When the gas-phase dissociation GaMe3(NCMe)⁺ → GaMe2(NCMe) + CH3⁺ (NCMe: acetonitrile) is calculated with ωB97M-V//ωB97X-D3(BJ) (remark: not checked against measurements), the 0 K dissociation energy is 5.52 eV.
When the gas-phase dissociation Hf(SiH3)4⁺ (rearranged) → Hf(SiH3)3 + SiH3⁺ is calculated with ωB97M-V//ωB97X-D3(BJ) (remark: not checked against measurements), the 0 K dissociation energy is 3.71 eV.